{"formula": "Ni(CH2CHCH2)2(ads) → Ni(CH2CHCH2)(CH2CCH2)(ads) + H(ads) on Ni-terminated δ-Ni2Si(100) (axes b < a < c), I-precovered at 4.8 nm⁻²", "case": "surface cell area 1.05 nm²", "xc": "harmonic transition-state theory on r²SCAN+rVV10//rev-vdW-DF2", "remark": "the same calculation in rev-vdW-DF2 missed its lab check on clean surfaces' barriers; close to its periodic image, so may depend on the cell's size; the barrier may be too high, as the path starts above the reactants' lowest state; the layer rearranges into a higher form than its reference, and a lower one may exist; may be too fast, as any rise to the separated fragments isn't counted", "lg(k_fwd/s⁻¹) at 200 °C": -1.6, "lg(k_fwd/s⁻¹) at 300 °C": 0.9, "lg(k_fwd/s⁻¹) at 400 °C": 2.6}
{"formula": "Ir(cyclo-CCHCHCHCH)(CO)2* → Ir(CO)2* + cyclo-CCHCHCHCH* on Ir(111)", "xc": "harmonic transition-state theory on r²SCAN+rVV10//rev-vdW-DF2", "remark": "the same calculation in rev-vdW-DF2 missed its lab check on barriers; an adsorbate's ring lies on the surface, and has nearly left its metal", "lg(k_fwd/s⁻¹) at 200 °C": 3.8, "lg(k_fwd/s⁻¹) at 300 °C": 5.6, "lg(k_fwd/s⁻¹) at 400 °C": 6.8}
{"formula": "reaction IrF6* → IrF5* + F* on Si-terminated IrSi(011) (axes b < a < c) precovered with 7.6 CH3 per nm²", "case": "surface cell area 1.57 nm²", "xc": "harmonic transition-state theory on optB88-vdW//rev-vdW-DF2", "remark": "the same calculation in rev-vdW-DF2 missed its lab check on clean surfaces' barriers; the layer rearranges into a higher form than its reference, and a lower one may exist; may be too fast, as any rise to the separated fragments isn't counted", "lg(k_fwd/s⁻¹) at 200 °C": 9.9, "lg(k_fwd/s⁻¹) at 300 °C": 10.3, "lg(k_fwd/s⁻¹) at 400 °C": 10.6}
{"formula": "reaction Co(cyclo[C(CHCH3)CHCHCHCH])(EtCp)* → Co(EtCp)* + cyclo[C(CHCH3)CHCHCHCH]* on Si-terminated CoSi2(111) precovered with 16.1 Si per nm²", "case": "surface cell area 1.49 nm²", "xc": "harmonic transition-state theory on r²SCAN+rVV10//rev-vdW-DF2", "remark": "the same calculation in rev-vdW-DF2 missed its lab check on clean surfaces' barriers; DFT didn't follow the whole path", "lg(k_fwd/s⁻¹) at 200 °C": -1.9, "lg(k_fwd/s⁻¹) at 300 °C": 0.9, "lg(k_fwd/s⁻¹) at 400 °C": 2.8, "log10 of the site-normalized backward rate constant in s⁻¹ at unit coverages, 300 °C": -13.1}
{"formula": "reaction C5H6* → C5H5* + H* on the Pt(111) surface", "xc": "harmonic transition-state theory on optB88-vdW//rev-vdW-DF2", "remark": "the same calculation in rev-vdW-DF2 missed its lab check on barriers", "lg(k_fwd/s⁻¹) at 200 °C": 6.2, "lg(k_fwd/s⁻¹) at 300 °C": 7.5, "lg(k_fwd/s⁻¹) at 400 °C": 8.5, "log10 of the site-normalized backward rate constant in s⁻¹ at unit coverages, 300 °C": 5.5, "log10 of the reaction probability per gas-surface collision at 300 °C": 0.0}
{"formula": "Al–Br scission step Al(N(CH3)2)2Br* → Al(N(CH3)2)2* + Br* on the Al-terminated D023 ZrAl3(110) slab", "xc": "harmonic transition-state theory on rev-vdW-DF2", "remark": "this method missed its lab check on barriers", "lg(k_fwd/s⁻¹) at 200 °C": 10.9, "lg(k_fwd/s⁻¹) at 300 °C": 11.2, "lg(k_fwd/s⁻¹) at 400 °C": 11.5, "log10 of the site-normalized backward rate constant in s⁻¹ at unit coverages, 300 °C": 10.2, "log10 of the reaction probability per gas-surface collision at 300 °C": 0.0}
{"formula": "surface reaction CpAl(N(CH3)2)2(ads) → Al(N(CH3)2)2(ads) + Cp(ads) on Al/Ir-terminated IrAl(110)", "xc": "harmonic transition-state theory on RPBE//rev-vdW-DF2", "remark": "an adsorbate's ring lies on the surface, and has nearly left its metal; the barrier may be too low, as DFT didn't follow the whole path", "lg(k_fwd/s⁻¹) at 200 °C": 8.9, "lg(k_fwd/s⁻¹) at 300 °C": 9.7, "lg(k_fwd/s⁻¹) at 400 °C": 10.3}
{"formula": "the reaction Al(CH3)2Cl* → Al(CH3)2* + Cl* on Al-terminated θ-CuAl2(001) precovered with 2.2 dmap per nm²", "case": "1.83 nm² cell, dmap: 1-dimethylamino-2-propoxide", "xc": "harmonic transition-state theory on rev-vdW-DF2", "remark": "this method missed its lab check on clean surfaces' barriers; the surface itself rearranges; getting through the layer probably has a higher barrier; may be too fast, as any rise to the separated fragments isn't counted", "lg(k_fwd/s⁻¹) at 200 °C": 7.5, "lg(k_fwd/s⁻¹) at 300 °C": 8.3, "lg(k_fwd/s⁻¹) at 400 °C": 8.8, "log10 of the reactive sticking coefficient at 300 °C, neglecting site blocking by the layer": 0.0}